Relaxed structures from a DFT study of Al on Si's site at the Si core of the Frank partial of vacancy type in SiC (P63mc)

They can include metastable forms and reference structures, such as a clean host or a free molecule. Learned potentials proposed many of the starting structures, and made any amorphous part.

The defect in the perfect supercell (AlC384Si383, charge -1), relaxed in r2SCAN:
768
Lattice="15.992 -20.1532 0 15.992 20.1532 0 0 0 12.3107" pbc="T T T"
Si 17.768 -17.634 0.002
C 17.769 -15.735 -0.001
Si 15.992 -15.116 -0.001
C 10.661 -13.228 0
C 15.992 -13.225 0
C 21.323 -13.226 -0.001
Si 14.215 -12.596 0
Si 19.546 -12.597 0
C 8.885 -10.702 0
C 14.215 -10.701 0
C 19.546 -10.701 0
Si 10.661 -10.078 0
Si 15.992 -10.078 0
Si 21.323 -10.078 0
C 10.662 -8.19 0
C 15.992 -8.189 0
C 21.323 -8.189 0
Si 7.107 -7.558 0
Si 12.438 -7.558 0
Si 17.769 -7.558 0
Si 23.1 -7.558 0
C 7.113 -5.665 -0.001
C 12.44 -5.663 0
C 17.769 -5.663 0
C 23.099 -5.664 0
Si 5.333 -5.039 0.002
Si 10.662 -5.04 0
Si 15.992 -5.04 0
Si 21.323 -5.04 0
Si 26.656 -5.039 0
C 10.665 -3.151 0
C 15.992 -3.151 0
C 21.322 -3.151 0
C 26.651 -3.151 0
Si 3.56 -2.529 0.013
Si 8.886 -2.521 -0.001
Si 14.216 -2.52 0
Si 19.546 -2.52 0
Si 24.878 -2.521 0
C 3.555 -0.625 0.002
C 8.886 -0.625 0
C 14.216 -0.625 0
C 19.546 -0.625 0
C 24.876 -0.625 0
Si 0.007 0.006 0.012
Si 5.326 -0.004 0.001
Si 10.661 -0.002 0
Si 15.992 -0.001 0
Si 21.323 -0.002 0
Si 26.656 -0.004 0.001
C 5.333 1.888 0
C 10.662 1.887 0
C 15.992 1.887 0
C 21.323 1.887 0
C 26.653 1.887 0
Si 7.106 2.517 0
Si 12.438 2.518 0
Si 17.769 2.518 0
Si 23.101 2.518 0
Si 28.433 2.516 0.001
C 7.109 4.413 0
C 12.439 4.412 0
C 17.769 4.412 0
C 23.099 4.413 0
C 28.43 4.414 0
Si 5.331 5.037 0
Si 10.661 5.036 0
Si 15.992 5.037 0
Si 21.323 5.037 0
Si 26.655 5.036 0
C 10.661 6.925 0
C 15.992 6.924 0
C 21.323 6.925 0
Si 8.884 7.556 0
Si 14.215 7.557 0
Si 19.546 7.557 0
Si 24.877 7.556 0
C 14.215 9.45 0
C 8.884 9.451 0
C 19.546 9.45 0
Si 10.662 10.076 0
Si 15.992 10.078 0
Si 21.323 10.075 -0.001
C 10.661 11.963 0
C 15.992 11.962 -0.001
Si 12.44 12.596 0
Si 17.768 12.602 0.001
C 12.437 14.489 0
C 17.768 14.49 0.001
Si 15.106 -17.634 1.539
C 15.103 -15.735 1.539
Si 13.328 -15.117 1.539
Si 18.658 -15.117 1.539
C 13.326 -13.226 1.539
C 18.658 -13.225 1.539
Si 11.55 -12.597 1.539
Si 16.881 -12.597 1.539
C 11.55 -10.701 1.539
C 16.881 -10.7 1.539
C 22.211 -10.701 1.539
Si 7.996 -10.078 1.539
Si 13.326 -10.078 1.539
Si 18.657 -10.078 1.539
C 7.997 -8.191 1.539
C 13.327 -8.189 1.539
C 18.657 -8.189 1.539
C 23.988 -8.189 1.539
Si 9.773 -7.558 1.539
Si 15.104 -7.558 1.539
Si 20.434 -7.558 1.539
Si 25.766 -7.558 1.539
C 9.776 -5.664 1.539
C 15.104 -5.663 1.539
C 20.434 -5.663 1.539
C 25.764 -5.664 1.539
Si 7.997 -5.04 1.539
Si 13.327 -5.04 1.539
Si 18.658 -5.04 1.539
Si 23.989 -5.04 1.539
C 2.75 -3.178 1.539
C 8.002 -3.152 1.539
C 13.328 -3.151 1.539
C 18.657 -3.151 1.539
C 23.986 -3.151 1.539
C 29.318 -3.15 1.539
Si 6.221 -2.523 1.539
Si 11.55 -2.52 1.539
Si 16.881 -2.52 1.539
Si 22.212 -2.52 1.539
Si 27.548 -2.522 1.539
C 6.221 -0.626 1.539
C 11.551 -0.625 1.539
C 16.881 -0.625 1.539
C 22.21 -0.625 1.539
C 27.541 -0.626 1.539
C 0.889 -0.536 1.539
Si 2.652 0.006 1.539
Si 7.994 -0.003 1.539
Si 13.326 -0.002 1.539
Si 18.658 -0.001 1.539
Si 23.989 -0.002 1.539
Si 29.325 -0.009 1.539
C 2.676 1.904 1.539
C 7.997 1.887 1.539
C 13.327 1.887 1.539
C 18.657 1.887 1.539
C 23.988 1.887 1.539
C 29.319 1.887 1.539
Si 4.443 2.523 1.539
Si 9.772 2.517 1.539
Si 15.103 2.518 1.539
Si 20.435 2.518 1.539
Si 25.767 2.517 1.539
C 4.446 4.419 1.539
C 9.774 4.413 1.539
C 15.104 4.412 1.539
C 20.434 4.412 1.539
C 25.765 4.413 1.539
Si 7.996 5.036 1.539
Si 13.327 5.037 1.539
Si 18.658 5.037 1.539
Si 23.989 5.036 1.539
C 7.996 6.925 1.539
C 13.327 6.924 1.539
C 18.657 6.925 1.539
C 23.988 6.925 1.539
Si 6.219 7.557 1.539
Si 11.55 7.557 1.539
Si 16.881 7.558 1.539
Si 22.211 7.557 1.539
C 16.881 9.45 1.539
C 22.212 9.45 1.539
C 11.55 9.45 1.539
Si 7.996 10.075 1.539
Si 13.328 10.077 1.539
Si 18.657 10.078 1.539
C 13.327 11.963 1.539
C 18.659 11.963 1.539
Si 15.105 12.602 1.539
Si 20.438 12.593 1.539
C 15.104 14.49 1.539
C 20.446 14.475 1.539
Si 13.332 15.117 1.539
Si 18.669 15.127 1.539
Al 16.881 17.636 1.539
C 15.987 -18.25 3.086
Si 17.768 -17.634 3.076
C 17.769 -15.735 3.078
Si 15.992 -15.116 3.079
C 10.661 -13.228 3.078
C 15.992 -13.225 3.078
C 21.323 -13.226 3.078
Si 14.215 -12.596 3.078
Si 19.546 -12.597 3.078
C 8.885 -10.702 3.078
C 14.215 -10.701 3.078
C 19.546 -10.701 3.078
Si 10.661 -10.078 3.078
Si 15.992 -10.078 3.078
Si 21.323 -10.078 3.078
C 10.662 -8.19 3.078
C 15.992 -8.189 3.078
C 21.323 -8.189 3.078
Si 7.107 -7.558 3.078
Si 12.438 -7.558 3.078
Si 17.769 -7.558 3.078
Si 23.1 -7.558 3.078
C 7.113 -5.665 3.079
C 12.44 -5.664 3.078
C 17.769 -5.663 3.078
C 23.099 -5.664 3.078
Si 5.333 -5.039 3.076
Si 10.662 -5.04 3.078
Si 15.992 -5.04 3.078
Si 21.323 -5.04 3.078
Si 26.656 -5.039 3.078
C 5.349 -3.151 3.087
C 10.665 -3.151 3.078
C 15.992 -3.151 3.078
C 21.322 -3.151 3.078
C 26.651 -3.151 3.078
Si 3.56 -2.529 3.065
Si 8.886 -2.521 3.078
Si 14.216 -2.52 3.078
Si 19.546 -2.52 3.078
Si 24.878 -2.521 3.077
C 3.555 -0.626 3.076
C 8.886 -0.625 3.078
C 14.216 -0.625 3.078
C 19.546 -0.625 3.078
C 24.876 -0.625 3.078
C 30.208 -0.626 3.079
Si 0.007 0.006 3.066
Si 5.326 -0.004 3.077
Si 10.661 -0.002 3.078
Si 15.992 -0.001 3.078
Si 21.323 -0.002 3.078
Si 26.656 -0.004 3.077
C 5.333 1.888 3.078
C 10.662 1.887 3.078
C 15.992 1.887 3.078
C 21.323 1.887 3.078
C 26.653 1.887 3.078
Si 7.106 2.517 3.078
Si 12.438 2.518 3.078
Si 17.769 2.518 3.078
Si 23.101 2.518 3.078
Si 28.433 2.516 3.077
C 7.109 4.413 3.078
C 12.439 4.412 3.078
C 17.769 4.412 3.078
C 23.099 4.413 3.078
C 28.43 4.414 3.078
Si 5.331 5.037 3.078
Si 10.661 5.036 3.078
Si 15.992 5.037 3.078
Si 21.323 5.037 3.078
Si 26.655 5.036 3.078
C 10.661 6.925 3.078
C 15.992 6.924 3.078
C 21.323 6.925 3.078
Si 8.884 7.556 3.078
Si 14.215 7.557 3.078
Si 19.546 7.557 3.078
Si 24.877 7.556 3.078
C 14.215 9.45 3.078
C 8.884 9.451 3.078
C 19.546 9.45 3.078
Si 10.662 10.076 3.078
Si 15.992 10.078 3.077
Si 21.323 10.075 3.079
C 10.661 11.963 3.078
C 15.992 11.962 3.078
C 21.325 11.96 3.079
Si 12.44 12.596 3.078
Si 17.768 12.602 3.077
C 12.437 14.489 3.078
C 17.768 14.49 3.077
Si 15.986 15.126 3.088
C 15.95 16.974 3.148
Si 14.223 17.624 3.089
Si 15.103 -17.631 4.618
C 15.101 -15.734 4.619
Si 13.327 -15.116 4.617
Si 18.657 -15.117 4.616
C 13.326 -13.226 4.617
C 18.658 -13.226 4.617
Si 11.55 -12.596 4.617
Si 16.881 -12.597 4.617
C 11.55 -10.701 4.617
C 16.881 -10.701 4.617
C 22.211 -10.701 4.617
Si 7.996 -10.078 4.617
Si 13.327 -10.078 4.617
Si 18.657 -10.078 4.617
C 7.997 -8.19 4.617
C 13.327 -8.189 4.617
C 18.657 -8.189 4.617
C 23.987 -8.19 4.617
Si 9.773 -7.558 4.617
Si 15.104 -7.558 4.617
Si 20.434 -7.558 4.617
Si 25.766 -7.558 4.616
C 9.776 -5.664 4.617
C 15.104 -5.663 4.617
C 20.434 -5.663 4.616
C 25.763 -5.664 4.616
Si 7.997 -5.039 4.617
Si 13.327 -5.04 4.617
Si 18.658 -5.04 4.616
Si 23.989 -5.04 4.616
C 8.004 -3.151 4.62
C 13.328 -3.151 4.617
C 18.657 -3.151 4.616
C 23.986 -3.151 4.616
C 29.301 -3.152 4.625
C 2.666 -3.15 4.615
Si 6.224 -2.521 4.618
Si 11.551 -2.52 4.617
Si 16.881 -2.52 4.616
Si 22.211 -2.52 4.616
Si 27.538 -2.522 4.62
C 0.886 -0.625 4.616
C 6.221 -0.625 4.617
C 11.551 -0.625 4.617
C 16.881 -0.625 4.617
C 22.21 -0.625 4.617
C 27.54 -0.625 4.617
Si 2.662 -0.009 4.612
Si 7.995 -0.003 4.617
Si 13.326 -0.002 4.617
Si 18.657 -0.001 4.616
Si 23.989 -0.002 4.616
Si 29.323 -0.005 4.614
C 2.665 1.887 4.616
C 7.997 1.887 4.617
C 13.327 1.887 4.617
C 18.657 1.887 4.617
C 23.988 1.887 4.617
C 29.318 1.888 4.618
Si 4.44 2.516 4.615
Si 9.772 2.518 4.617
Si 15.104 2.518 4.617
Si 20.435 2.518 4.617
Si 25.767 2.517 4.616
C 4.442 4.414 4.616
C 9.774 4.413 4.617
C 15.104 4.412 4.617
C 20.434 4.412 4.617
C 25.765 4.413 4.617
Si 7.996 5.036 4.617
Si 13.327 5.037 4.617
Si 18.658 5.037 4.617
Si 23.989 5.036 4.617
C 7.996 6.925 4.617
C 13.327 6.924 4.617
C 18.657 6.925 4.617
C 23.988 6.925 4.617
Si 6.219 7.557 4.617
Si 11.55 7.556 4.617
Si 16.881 7.557 4.616
Si 22.211 7.556 4.617
C 11.549 9.449 4.617
C 16.881 9.45 4.616
C 22.212 9.45 4.617
Si 7.996 10.075 4.617
Si 13.326 10.075 4.617
Si 18.657 10.078 4.616
C 13.324 11.959 4.617
C 18.657 11.963 4.616
Si 15.102 12.593 4.619
Si 20.433 12.597 4.616
C 15.097 14.475 4.625
C 20.436 14.489 4.616
Si 13.327 15.114 4.619
Si 18.654 15.118 4.612
Si 16.865 17.624 4.614
C 15.991 -18.264 6.156
Si 17.768 -17.638 6.154
C 17.768 -15.739 6.155
Si 15.992 -15.116 6.156
C 10.661 -13.228 6.155
C 15.993 -13.225 6.156
C 21.323 -13.227 6.155
Si 14.215 -12.597 6.155
Si 19.546 -12.597 6.155
C 8.885 -10.702 6.156
C 14.215 -10.701 6.155
C 19.546 -10.701 6.155
Si 10.661 -10.078 6.155
Si 15.992 -10.078 6.155
Si 21.323 -10.078 6.155
C 10.662 -8.189 6.156
C 15.992 -8.189 6.155
C 21.322 -8.189 6.155
Si 7.107 -7.557 6.155
Si 12.438 -7.558 6.155
Si 17.769 -7.558 6.155
Si 23.1 -7.558 6.155
C 7.109 -5.664 6.155
C 12.44 -5.663 6.156
C 17.769 -5.663 6.155
C 23.098 -5.664 6.155
Si 5.329 -5.038 6.154
Si 10.662 -5.04 6.156
Si 15.993 -5.04 6.155
Si 21.323 -5.04 6.155
Si 26.652 -5.04 6.156
C 5.333 -3.151 6.156
C 10.665 -3.151 6.156
C 15.993 -3.151 6.155
C 21.321 -3.151 6.155
C 26.645 -3.151 6.158
Si 3.55 -2.522 6.151
Si 8.887 -2.52 6.156
Si 14.216 -2.52 6.155
Si 19.546 -2.52 6.155
Si 24.874 -2.521 6.157
C 3.554 -0.625 6.155
C 8.886 -0.625 6.156
C 14.216 -0.625 6.155
C 19.545 -0.625 6.155
C 24.875 -0.625 6.156
C 30.206 -0.626 6.156
Si 0.002 -0.005 6.152
Si 5.329 -0.004 6.155
Si 10.661 -0.002 6.155
Si 15.992 -0.001 6.155
Si 21.323 -0.002 6.155
Si 26.655 -0.003 6.155
C 5.331 1.887 6.155
C 10.662 1.887 6.155
C 15.992 1.887 6.155
C 21.322 1.887 6.155
C 26.652 1.887 6.156
Si 7.106 2.517 6.155
Si 12.438 2.518 6.155
Si 17.769 2.518 6.155
Si 23.1 2.518 6.155
Si 28.431 2.516 6.155
C 7.108 4.413 6.155
C 12.439 4.412 6.155
C 17.769 4.412 6.155
C 23.099 4.413 6.155
C 28.429 4.414 6.156
Si 5.33 5.035 6.155
Si 10.661 5.036 6.155
Si 15.992 5.037 6.155
Si 21.323 5.037 6.155
Si 26.654 5.036 6.155
C 10.661 6.924 6.155
C 15.992 6.924 6.155
C 21.323 6.925 6.155
Si 8.884 7.556 6.155
Si 14.215 7.557 6.155
Si 19.546 7.557 6.155
Si 24.877 7.556 6.155
C 14.215 9.449 6.155
C 8.884 9.45 6.155
C 19.546 9.45 6.155
Si 10.661 10.075 6.155
Si 15.993 10.075 6.156
Si 21.322 10.076 6.155
C 10.66 11.962 6.156
C 15.993 11.959 6.157
C 21.323 11.963 6.155
Si 12.438 12.595 6.155
Si 17.768 12.597 6.155
C 12.434 14.487 6.157
C 17.768 14.489 6.155
Si 15.989 15.115 6.155
C 15.991 17.002 6.168
Si 14.214 17.629 6.156
Si 15.105 -17.637 7.694
C 15.103 -15.739 7.694
Si 13.327 -15.118 7.694
Si 18.656 -15.118 7.694
C 13.327 -13.227 7.694
C 18.658 -13.227 7.694
Si 11.55 -12.597 7.694
Si 16.881 -12.596 7.694
C 11.55 -10.702 7.694
C 16.881 -10.7 7.694
C 22.211 -10.702 7.694
Si 7.996 -10.078 7.694
Si 13.327 -10.078 7.694
Si 18.658 -10.078 7.694
C 7.997 -8.19 7.694
C 13.327 -8.189 7.694
C 18.657 -8.189 7.694
C 23.987 -8.19 7.694
Si 9.773 -7.558 7.694
Si 15.104 -7.558 7.694
Si 20.434 -7.558 7.694
Si 25.765 -7.558 7.694
C 9.774 -5.663 7.694
C 15.105 -5.663 7.694
C 20.434 -5.663 7.694
C 25.761 -5.665 7.694
Si 7.995 -5.039 7.694
Si 13.328 -5.04 7.694
Si 18.658 -5.04 7.694
Si 23.987 -5.04 7.694
C 2.666 -3.15 7.694
C 7.999 -3.151 7.694
C 13.329 -3.151 7.694
C 18.657 -3.151 7.694
C 23.982 -3.151 7.694
C 29.313 -3.153 7.694
Si 6.217 -2.521 7.694
Si 11.552 -2.52 7.694
Si 16.881 -2.52 7.694
Si 22.209 -2.52 7.694
Si 27.54 -2.522 7.694
C 0.888 -0.625 7.694
C 6.22 -0.625 7.694
C 11.552 -0.625 7.694
C 16.881 -0.625 7.694
C 22.21 -0.625 7.694
C 27.54 -0.626 7.694
Si 2.664 -0.005 7.694
Si 7.995 -0.003 7.694
Si 13.327 -0.002 7.694
Si 18.657 -0.001 7.694
Si 23.988 -0.002 7.694
Si 29.321 -0.004 7.694
C 2.665 1.887 7.694
C 7.996 1.887 7.694
C 13.328 1.887 7.694
C 18.657 1.887 7.694
C 23.987 1.887 7.694
C 29.318 1.887 7.694
Si 4.441 2.516 7.694
Si 9.772 2.517 7.694
Si 15.104 2.518 7.694
Si 20.435 2.518 7.694
Si 25.766 2.517 7.694
C 4.442 4.413 7.694
C 9.773 4.413 7.694
C 15.104 4.412 7.694
C 20.434 4.412 7.694
C 25.764 4.413 7.694
Si 7.995 5.036 7.694
Si 13.327 5.037 7.694
Si 18.658 5.037 7.694
Si 23.988 5.036 7.694
C 7.996 6.925 7.694
C 13.327 6.924 7.694
C 18.658 6.924 7.694
C 23.988 6.925 7.694
Si 6.219 7.556 7.694
Si 11.55 7.556 7.694
Si 16.881 7.556 7.694
Si 22.211 7.557 7.694
C 11.549 9.45 7.694
C 16.881 9.448 7.694
C 22.211 9.451 7.694
Si 7.996 10.075 7.694
Si 13.327 10.075 7.694
Si 18.657 10.077 7.694
C 13.326 11.961 7.694
C 18.657 11.963 7.694
Si 15.104 12.595 7.694
Si 20.433 12.597 7.694
C 15.101 14.486 7.694
C 20.434 14.49 7.694
Si 13.326 15.113 7.694
Si 18.654 15.116 7.694
Si 16.877 17.631 7.694
C 15.991 -18.264 9.233
Si 17.768 -17.638 9.235
C 17.769 -15.739 9.233
Si 15.992 -15.116 9.232
C 10.661 -13.228 9.233
C 15.993 -13.225 9.232
C 21.323 -13.227 9.233
Si 14.215 -12.597 9.233
Si 19.546 -12.597 9.233
C 8.885 -10.702 9.233
C 14.215 -10.701 9.233
C 19.546 -10.701 9.233
Si 10.661 -10.078 9.233
Si 15.992 -10.078 9.233
Si 21.323 -10.078 9.233
C 10.662 -8.189 9.233
C 15.992 -8.189 9.233
C 21.322 -8.189 9.233
Si 7.107 -7.557 9.233
Si 12.438 -7.558 9.233
Si 17.769 -7.558 9.233
Si 23.1 -7.558 9.233
C 7.109 -5.664 9.233
C 12.44 -5.663 9.233
C 17.769 -5.663 9.233
C 23.098 -5.664 9.233
Si 5.329 -5.038 9.234
Si 10.662 -5.04 9.233
Si 15.993 -5.04 9.233
Si 21.323 -5.04 9.233
Si 26.652 -5.04 9.232
C 5.333 -3.151 9.233
C 10.665 -3.151 9.232
C 15.993 -3.151 9.233
C 21.321 -3.151 9.233
C 26.645 -3.151 9.231
Si 3.55 -2.522 9.238
Si 8.887 -2.52 9.232
Si 14.216 -2.52 9.233
Si 19.546 -2.52 9.233
Si 24.874 -2.521 9.232
C 3.554 -0.625 9.233
C 8.886 -0.625 9.233
C 14.216 -0.625 9.233
C 19.545 -0.625 9.233
C 24.875 -0.625 9.233
C 30.206 -0.626 9.233
Si 0.002 -0.005 9.237
Si 5.328 -0.004 9.234
Si 10.661 -0.002 9.233
Si 15.992 -0.001 9.233
Si 21.323 -0.002 9.233
Si 26.655 -0.003 9.233
C 5.331 1.887 9.233
C 10.662 1.887 9.233
C 15.992 1.887 9.233
C 21.322 1.887 9.233
C 26.652 1.887 9.233
Si 7.106 2.517 9.233
Si 12.438 2.518 9.233
Si 17.769 2.518 9.233
Si 23.1 2.518 9.233
Si 28.431 2.517 9.233
C 7.108 4.413 9.233
C 12.439 4.412 9.233
C 17.769 4.412 9.233
C 23.099 4.413 9.233
C 28.429 4.414 9.233
Si 5.33 5.035 9.233
Si 10.661 5.036 9.233
Si 15.992 5.037 9.233
Si 21.323 5.037 9.233
Si 26.654 5.036 9.233
C 10.661 6.925 9.233
C 15.992 6.924 9.233
C 21.323 6.925 9.233
Si 8.884 7.556 9.233
Si 14.215 7.557 9.233
Si 19.546 7.557 9.233
Si 24.877 7.556 9.233
C 14.215 9.449 9.233
C 8.884 9.45 9.233
C 19.546 9.45 9.233
Si 10.661 10.075 9.233
Si 15.993 10.075 9.233
Si 21.322 10.076 9.233
C 10.66 11.962 9.233
C 15.993 11.959 9.232
C 21.323 11.963 9.233
Si 12.438 12.595 9.233
Si 17.768 12.597 9.234
C 12.434 14.487 9.232
C 17.768 14.489 9.233
Si 15.988 15.115 9.233
C 15.991 17.002 9.221
Si 14.214 17.629 9.233
Si 15.103 -17.631 10.771
C 15.102 -15.734 10.769
Si 13.327 -15.116 10.771
Si 18.657 -15.117 10.772
C 13.326 -13.226 10.772
C 18.658 -13.226 10.771
Si 11.55 -12.596 10.772
Si 16.881 -12.596 10.772
C 11.55 -10.701 10.772
C 16.881 -10.701 10.772
C 22.211 -10.701 10.772
Si 7.996 -10.078 10.772
Si 13.327 -10.078 10.772
Si 18.658 -10.078 10.772
C 7.997 -8.19 10.771
C 13.327 -8.189 10.772
C 18.657 -8.189 10.772
C 23.987 -8.19 10.772
Si 9.773 -7.558 10.772
Si 15.104 -7.558 10.772
Si 20.434 -7.558 10.772
Si 25.766 -7.558 10.772
C 9.776 -5.664 10.771
C 15.104 -5.663 10.772
C 20.434 -5.663 10.772
C 25.763 -5.664 10.772
Si 7.997 -5.039 10.771
Si 13.327 -5.04 10.772
Si 18.658 -5.04 10.772
Si 23.989 -5.04 10.772
C 8.004 -3.151 10.769
C 13.328 -3.151 10.772
C 18.657 -3.151 10.772
C 23.986 -3.151 10.772
C 29.301 -3.152 10.764
C 2.666 -3.15 10.774
Si 6.224 -2.521 10.771
Si 11.551 -2.52 10.772
Si 16.881 -2.52 10.772
Si 22.211 -2.52 10.772
Si 27.538 -2.522 10.768
C 0.886 -0.625 10.773
C 6.221 -0.625 10.771
C 11.551 -0.625 10.772
C 16.881 -0.625 10.772
C 22.21 -0.625 10.772
C 27.54 -0.625 10.771
Si 2.662 -0.009 10.777
Si 7.995 -0.003 10.772
Si 13.326 -0.002 10.772
Si 18.657 -0.001 10.772
Si 23.989 -0.002 10.772
Si 29.323 -0.005 10.775
C 2.665 1.887 10.773
C 7.997 1.887 10.772
C 13.327 1.887 10.772
C 18.657 1.887 10.772
C 23.988 1.887 10.772
C 29.318 1.888 10.771
Si 4.44 2.516 10.773
Si 9.772 2.518 10.772
Si 15.104 2.518 10.772
Si 20.435 2.518 10.772
Si 25.766 2.517 10.772
C 4.442 4.414 10.772
C 9.774 4.413 10.772
C 15.104 4.412 10.772
C 20.434 4.412 10.772
C 25.765 4.413 10.772
Si 7.996 5.036 10.772
Si 13.327 5.037 10.772
Si 18.658 5.037 10.772
Si 23.989 5.036 10.772
C 7.996 6.925 10.772
C 13.327 6.924 10.772
C 18.657 6.925 10.772
C 23.988 6.925 10.772
Si 6.219 7.557 10.772
Si 11.55 7.556 10.772
Si 16.881 7.557 10.772
Si 22.211 7.556 10.772
C 11.549 9.449 10.772
C 16.881 9.45 10.772
C 22.212 9.45 10.771
Si 7.996 10.075 10.772
Si 13.326 10.075 10.772
Si 18.657 10.078 10.772
C 13.324 11.959 10.771
C 18.657 11.963 10.772
Si 15.102 12.593 10.769
Si 20.433 12.597 10.773
C 15.097 14.475 10.764
C 20.436 14.489 10.773
Si 13.327 15.114 10.77
Si 18.654 15.118 10.776
Si 16.865 17.624 10.775
C 15.95 16.974 12.241
C 15.987 -18.25 12.302
C 5.349 -3.151 12.302
C 30.208 -0.626 12.309
C 21.325 11.96 12.309
Si 15.986 15.126 12.301
Si 14.223 17.624 12.299
